compound, system, theory, remark, energy of the crystal that it was cut from relative to the bulk monoclinic (P21/c) phase [meV per cation]
a free-standing (101) film of 5 cation layers cut from tetragonal (P42/nmc) Hf0.5Zr0.5O2, "indexed on a 3.6 × 3.6 × 5.2 Å cell, Hf and Zr in alternate planes, with 1 × (3 O replaced by 2 N) on each face per 45 Å² cell", r2SCAN+rVV10, not checked against measurements, 94.9
unsupported (100) nanosheet comprising 8 cationic layers of t-ZrO₂ (P42/nmc), "clean (1×2) slab, indexed to a 3.6 Å × 3.6 Å × 5.2 Å cell", PBEsol on r2SCAN+rVV10 geometries, not checked against measurements, 78.7
free-standing slab model of the (100) surface of polar orthorhombic Pmn2_1 HfO₂ containing 7 cation layers, "indices in the a, b, c = 3.4, 5.1, 3.8 Å setting, adsorbate-free", one-shot HSE06 on r2SCAN+rVV10 orbitals and geometries, not checked against measurements, 136.2